Calculated properties

| Compound | Symmetry | Functional | Mixing energy relative to NaNbO3 and KNbO3 in the R3c structure [meV atom⁻¹] |
|---|---|---|---|
| sodium potassium niobate (KNaNb2O6) | R3 | RPBE | 8.789 |